When Hf3Ir5B2 (space group P4/mbm) is calculated with r2SCAN meta-GGA, the TDDFT reflectance at 58.4 nm is 22.4 %, the TDDFT reflectance at 30.4 nm is 3.84 %, the TD-DFT optical penetration depth δ_p at λ = 58.4 nm is 6.2 nm and the TD-DFT optical penetration depth δ_p at λ = 30.4 nm is 7.6 nm.

We ran HSE06 hybrid DFT on NaLi3TiO4 (space group I4/m) and found that its calculated bandgap is 6.13 eV.

We ran DFT (PBEsol) on RePt6Cu2 (space group P-3m1) and found that its E_form is -0.11 eV per atom.

We ran rev-vdW-DF2 on cotunnite-type PbBr₂ (space group Pnma) and found that its mass density is 6.64 g/cm3 and its energy above the convex hull of competing phases is -343 meV atom⁻¹. Experimentally, it has a density of 6.67 g/cm³ (given as specific gravity).

We ran r2SCAN+U on TiOF (space group P4/mmm) and found that its magnetic moment per atom is 0.00 Bohr magnetons per atom.

When tetragonal LaCuAl₄Si₂ (space group P4/mmm) is calculated with r2SCAN with the coupling to phonons, the linear specific heat coefficient at the r2SCAN level is 9.58 mJ/(mol K²).

When orthorhombic InOBr (space group Pmmn) is calculated with r2SCAN+rVV10, averaged at 300 K, the mean hole effective mass m_h* is 1.183 m_0.

When rhombohedral Sc(ClO₂)₃ (space group R32) is calculated with G0W0 from r2SCAN, the min. E_g^dir (G0W0, r2SCAN start) is 6.39 eV and the lowest direct bandgap relative to the fundamental bandgap (one-shot GW from r2SCAN) is 0.03 eV.

When monoclinic Hg₂Ta₂SeS₃ (space group Pc) is calculated with r2SCAN+rVV10, the E_form is -0.86 eV per atom.

We ran the Bethe-Salpeter equation (on r2SCAN's bands, from HSE06's gap) on monoclinic AlSeCl (space group P2₁/m) (gap: HSE06) and found that its E_opt (lowest bright exciton, band gap from HSE06) is 4.17 eV.

When hexagonal HfNbHS₄ (space group P6₃/mmc) is calculated with HSE06 hybrid DFT, the calculated lowest direct bandgap is 2.11 eV.

We ran r2SCAN+rVV10 on rhombohedral NbTeCl (space group R3m) (gap: HSE06, wavelength: 589, thickness: 500) and found that its calculated Kane parameter E_p for the transition across the lowest direct bandgap is 0.75 eV.

When rhombohedral CaGe₂As₂ (space group R3̄m) is calculated with HSE06 hybrid DFT, the calculated bandgap is 0.00 eV.

We ran r2SCAN, Reuss's bound at 300 K on monoclinic BaSc₂Si₃O₁₀ (space group P2₁/m) and found that its B_R (300 K, r2SCAN) is 111.3 GPa.

When tetragonal KNaS (space group P4/nmm) is calculated with r2SCAN meta-GGA, the magnetic moment per atom is 0.00 Bohr magnetons per atom.

When Li7Ti2Al3 (space group P4mm) is calculated with r2SCAN meta-GGA (remark: the magnetic order is undecided), the site magnetic moment (max.) is 0.78 μB, the saturation magnetization is 0.10 T, the abs((N_↑ − N_↓)/(N_↑ + N_↓)) at E_F is 12 % and the lowest energy among non-FM spin configurations, referenced to FM is 1 meV per magnetic atom.

We ran r2SCAN meta-GGA on CaPbO2 (space group P4/nmm) and found that its mass density is 7.03 g/cm3 and its E_coh per atom is 4.78 eV per atom.

When Os2Rh (space group P63/mmc) is calculated with r2SCAN meta-GGA, the magnetic moment per atom is 0.00 Bohr magnetons per atom.

We ran r2SCAN meta-GGA on pyrochlore Hg₂Nb₂O₇ and found that its cell volume per atom is 13.1 Å³/atom.

When wollastonite (CaSiO3) (space group P-1) is calculated with r2SCAN meta-GGA (remark: without LO-TO splitting), the highest optical phonon frequency at Γ is 1071 1/cm.

When tetragonal Sr₂CaHg₂ (space group I4/mmm) is calculated with DFT (PBEsol), the E_form is -0.48 eV per atom.

We ran r2SCAN meta-GGA on RbOsReO8 (space group I-4) and found that its cell volume per atom is 20.8 Å³/atom.

When orthorhombic ZrNiPt₂ (space group Cmcm) is calculated with r2SCAN meta-GGA, the E_form is -0.94 eV per atom.

When tetragonal KAgPb₃ (space group I4mm) is calculated with r2SCAN with spin-orbit coupling, the average band spin splitting at the Fermi energy calculated with r2SCAN is 236 meV.

We ran r2SCAN meta-GGA on orthorhombic ThPaB₄C₂ (space group Pmm2) and found that its electrical resistivity at 300 K is 23.6 micro-ohm cm.

We ran HSE06 hybrid DFT on tetragonal BaBi₂Sb₂O₉ (space group I4/mmm) and found that its calculated bandgap is 1.75 eV.

We ran r2SCAN meta-GGA on KNaBe2F6 (space group C2/c) and found that its clamped-ion dielectric permittivity ε(∞) is 1.86.

When monoclinic CH₂N₂ (space group P2₁) is calculated with r2SCAN meta-GGA, the magnetic moment per atom is 0.00 Bohr magnetons per atom.

When monoclinic La₃Th₅P₈ (space group C2/m) is calculated with r2SCAN meta-GGA, the magnetic moment per atom is 0.00 Bohr magnetons per atom.

We ran r2SCAN with independent particles and HSE06's gap, at long wavelengths on rhombohedral Ag₃VO₄ (space group R3c) (gap: HSE06, wavelength: 589, thickness: 500) and found that its static refractive index in the independent-particle approximation is 2.31 and its long-wavelength birefringence in the independent-particle approximation is 0.027.

When zincblende SrO is calculated with r2SCAN meta-GGA, the m_e* is 0.41 m_0. In experiments on SrO (Fm-3m), the electron mass is 0.77 m_e (polaron, Hall mobility).

When tetragonal AcZnPO (space group P4/nmm) (temperature: 300) is calculated with Boltzmann equation in PBEsol, the average phonon thermal conductivity at room temperature from Boltzmann transport with the PBEsol functional is 7.85 W/(m K).